Task: estimate the HSE06+D3(BJ) result for interstitial O near the interface of amorphous HfO2 on monolayer WS2 (3.7 Å into the amorphous HfO2 from interface 2, bonded to 2 Hf at charge 0, bonded to 4 Hf at charge -2) (remark: one site in one model; the defect moves or rebonds away from this site).
Answer: net magnetic moment (spin only) in charge state 0 0.00 μ_B, closest-neighbor bond length of the O atom, to Hf, charge state 0 1.933 Å and q$_{IAO}$(O), charge state 0 -0.72 e

Q: What does ωB97M-V/SMD//B3LYP-D4 give for aqueous Si–Si bond cleavage in SiH$_{2}$F-SiH$_{3}$ (a cluster model of silicon) by H2O with the assistance of H$_{3}$PO$_{4}$ (microsolvated by 3 extra waters, 1 mol/L etchant, associative route) (remark: this method missed its lab check)?
A: The E$_{elec}$(RC) rel. to isolated reactants is -32.5 kJ/mol, the electronic energy of TS1 (Si–O bond formation and H transfer) relative to the separated reactants is 33.0 kJ/mol, the relative electronic energy of the first intermediate (adduct, separated reactants = 0) is 28.8 kJ/mol, the electronic energy of the second intermediate (bond cleaved, new group on the central atom) relative to the separated reactants is 46.7 kJ/mol, the relative electronic energy of TS3 (transfer of 2 H, separated reactants = 0) is 54.5 kJ/mol and the E$_{el}$(product complex) − E$_{el}$(separated reactants) is -131.7 kJ/mol.

Q: What does DD-PBE0 give for F_O in amorphous In-Ga-Zn-O (In:Ga:Zn = 1:3:6) (host O site with Ga/Zn/Zn/In neighbours originally at 1.85/1.96/2.05/2.63 Å) (remark: a learned potential made the glass; not checked against measurements; one site in one model)?
A: The Fermi level, counted upwards from the conduction band minimum, at which the ion takes two electrons and parts into a neutral O vacancy and a distant ion (charge +1) is -0.06 eV.

Task: estimate the r²SCAN+rVV10 result for polar orthorhombic (Pca21) Hf$_{0.5}$Zr$_{0.5}$O$_{2}$ with Ti on 12.5% of the cation sites ((111) film with ε$_{xx}$ = ε$_{yy}$ = -2% in the film plane, one quasirandom Hf$_{14}$Zr$_{14}$Ti$_{4}$O$_{64}$ supercell, monodomain, index 1 for the long axis, index 3 for the polarization direction relative to fluorite) (remark: not checked against measurements).
Answer: piezoelectric modulus d$_{33}$,f of a laterally clamped film along the surface normal -3.41 pm/V

Task: estimate the r2SCAN result for an In atom (bonded to 5 O and 1 H; to 6 O without the defect; 2.01 Å from the defect) at an O vacancy holding one H (charge +1; as H on metal; the missing O was bonded to 3 In; nearest metals In at 2.1 Å, In at 2.3 Å, In at 2.5 Å, Zn at 3.4 Å and In at 3.5 Å) in non-crystalline In–Ga–Zn oxide with [In]:[Ga]:[Zn] = 5:1:6 (remark: such values missed their lab check, which had only other elements; a learned potential made the glass).
Answer: ¹¹⁵In quadrupolar coupling constant C_Q -307 MHz and η (EFG) 0.32

Q: What does rev-vdW-DF2 give for the AlHCl* → AlH* + Cl* step on a θ-CuAl$_{2}$(101) slab with mixed Al/Cu termination (remark: this method missed its lab check)?
A: The energy barrier for the surface reaction from the adsorbed initial state is 0.37 eV.

Q: What does HSE06 give for a near-interface oxygen interstitial in a-Al$_{2}$O$_{3}$/bixbyite-In$_{2}$O$_{3}$(001) (0.0 Å into the amorphous Al2O3 from interface 2, bonded to 2 Al + 1 O at charge +2, bonded to 4 In at charge -2) (remark: one site in one model; its depth differs with its charge)?
A: The net magnetic moment (spin only) in charge state -1 is 1 μ_B, the closest-neighbor bond length of the O atom, to In, charge state -1 is 2.066 Å, the q$_{IAO}$(O), charge state -1 is -0.59 e and the largest atomic Hirshfeld spin population, on O, charge state -1 is 0.55 μ_B.

Q: What does HSE06 give for N$_{\mathrm{B}}$–N$_{\mathrm{B}}$ in h-boron nitride (P6$_{3}$/mmc) (at the measured lattice, charge -1, spin 1/2, about C1 symmetry, nucleus: B with 3 N at 1.43 to 1.44 Å, 2.43 Å from the atom with the most spin) (remark: a lower, rearranged state exists; in a test radical the isotropic part was over 25% off the all-electron value)?
A: The isotropic hyperfine parameter a for ¹¹B is 13.8 MHz and the axial part b of the boron-11 hyperfine tensor (where A∥ = a + 2b) is 1.93 MHz.

Q: What does rev-vdW-DF2 give for Rh(C2H4)2(acac) adsorbed on Rh(211) precovered with 1.7 acac per nm² (1.78 nm² cell, acac: acetylacetonate)?
A: The max. C-O bond length (adsorbate) is 1.37 Å.

Task: estimate the PBEsol on HSE06 geometries result for Ru$_{\mathrm{Ge}}$ in rutile germanium dioxide (P4$_{2}$/mnm) (charge +1, spin 3/2, about D2h symmetry, nucleus: O with 2 Ge at 1.89 Å and 1 Ru at 1.94 Å, 1.94 Å from the atom with the most spin, mean of 2 alike) (remark: not a gapped ground state in this method).
Answer: ¹⁷O A$_{iso}$ -0.04 MHz, electron–nuclear dipolar coupling constant T for ¹⁷O (A∥ = A$_{iso}$ + 2T) -4.22 MHz, C$_{Q}$(¹⁷O) 6.80 MHz and spin density integrated over the atom's Voronoi cell 0.103 electrons

Q: What does PW6B95-D3(BJ)//ωB97X-D3(BJ) give for the gas-phase protonolysis CpRh(C2H4)2 + CH$_{3}$CH$_{2}$OH → Rh(CH$_{3}$CH$_{2}$O)(C$_{2}$H$_{4}$)$_{2}$ + CpH (remark: the same calculation in ωB97M-V missed its lab check on transition metals' reaction enthalpies)?
A: The ΔH of reaction at 298 K is 163.3 kJ/mol.

Q: What does optB86b-vdW on r²SCAN geometries give for interstitial Si in IrO2 (P42/mnm) (remark: not checked against measurements)?
A: The E$_{sol}$(Si) vs. bulk Si is 0.92 eV.

Q: What does optB88-vdW//rev-vdW-DF2 give for the reaction Ir(EtCp)(chd)* → Ir(chd)* + (EtCp)* on Ir(211) precovered with 7.7 O per nm² (1.82 nm² cell, chd: 1,3-cyclohexadiene) (remark: the same calculation in rev-vdW-DF2 missed its lab check on clean surfaces' barriers; the barrier may be too high, as the path starts above the reactants' lowest state)?
A: The TS energy vs. gas-phase reactant is -1.52 eV and the transition-state destabilisation relative to the clean surface, both energies referenced to the gas (positive = less stable) is 3.21 eV.

Task: estimate the r2SCAN result for normal-density amorphous SiO$_{2}$ prepared by bond switching with a single Ir interstitial (energetically preferred site of each cell, arithmetic mean over cells) (remark: not checked against measurements; the glass is a bond-switching model; inside a band).
Answer: charge-state transition level (+3/+2) referenced to the VBM -1.07 eV

Task: estimate the RPBE result for diffusive transport of chlorine along the Σ5[001](310) symmetric tilt GB in tungsten (bcc) (remark: the same calculation in r2SCAN missed its lab check).
Answer: activation energy Q for diffusion parallel to [001], incl. any defect formation 1.25 eV, activation energy Q for diffusion parallel to [1-30], incl. any defect formation 1.25 eV, activation energy difference relative to bulk diffusion, along the easiest direction -2.63 eV and activation energy in the easiest direction minus the bulk value, plus the segregation energy -4.49 eV

Task: estimate the harmonic transition-state theory on optB88-vdW//rev-vdW-DF2 result for loss of one H atom from adsorbed CH$_{3}$CH to the surface, forming CH$_{2}$CH* and H*, on Al-terminated NiAl(100) (remark: the same calculation in rev-vdW-DF2 missed its lab check on barriers).
Answer: lg(k$_{fwd}$/s⁻¹) at 200 °C 3.9, lg(k$_{fwd}$/s⁻¹) at 300 °C 5.5, lg(k$_{fwd}$/s⁻¹) at 400 °C 6.6 and base-10 logarithm of the per-site reverse rate constant in s⁻¹ at 300 °C and unit coverages 2.9